First-principles data

CsNa2SbSe4 (I-42m, #121), +1.6% uniaxial strain along [100] / DFT (r2SCAN) / volume: 34 Å³ per atom
intermetallic MnAu6Ag2 (C2/m, #12) / PET-OMat-S (machine-learned potential) / volume: 18 Å³ per atom